DFT results

At the WC level, an ultrathin sheet of ordered As₂Se₀.₅S₂.₅ (remark: doubtful: it includes the strain energy of another functional's geometry) shows a mixing enthalpy ΔH_mix with respect to As₂Se₃ and As₂S₃ in the same 2D structure of -5.749 meV per atom.